RPBE on rescaled r2SCAN geometries predicts that O at an interstitial site in Mo₃Al (space group Pm-3n) (1 bar O₂ atmosphere, in the absence of compound formation) (remark: not checked against measurements) has a common logarithm of the equilibrium O-to-host atom ratio in solid solution at 100 °C of -10.0, a common logarithm of the equilibrium O-to-host atom ratio in solid solution at 400 °C of -7.4 and a common logarithm of the equilibrium O-to-host atom ratio in solid solution at 800 °C of -6.1.